## ZrNiSn [P63mc]
MACE-MPA-0 (machine-learned potential) results
remark: without LO-TO splitting
top optical phonon: 216 cm-1

## RhMo [P4/mmm]
r²SCAN results
remark: without LO-TO splitting
top optical phonon: 189 cm-1

## AlNb [P6_3/mmc]
r²SCAN results
remark: without LO-TO splitting
top optical phonon: 345 cm-1

## Al2SSe2 [Cc], on the lattice of Ga2SSe2
PBEsol results
remark: without LO-TO splitting
top optical phonon: 483 cm-1